Calculated properties

According to PBEsol, Li2Ba2ZrS5 (space group C2/m, monoclinic) (+1% biaxial strain in (001), no Poisson relaxation) has a strain energy of 1.795 meV per atom and an avg. in-plane stress (+ = tension) of 1.246 GPa.

According to PBEsol, Rb4K4Se3S (space group Pm) has an electron effective mass of 0.27 m0.

At the LDA level, Mg2AgInS4 (space group Cm, monoclinic) (remark: doubtful: it includes the strain energy of another functional's geometry) shows a formation energy of -0.97 eV/atom.

At the rVV10 level, ordered Ta0.5Nb0.5PtS3Se (space group Cm, monoclinic) (-4.5% biaxial strain in (001), no Poisson relaxation) shows a lowest Γ-point phonon frequency excluding acoustic modes (imaginary reported as negative) of 70.78 cm-1.